First-principles data

r2SCAN run on orthorhombic CsIOF4 (space group Pnma, #62) finished: Cs 5p orbital occupancy per atom = 6.0, occupied Cs 5p band center relative to the valence band maximum = -4.58 eV, I 5p orbital occupancy per atom = 2.0, occupied I 5p band center relative to the valence band maximum = -4.75 eV, O 2p orbital occupancy per atom = 4.9, occupied O 2p band center relative to the valence band maximum = -0.91 eV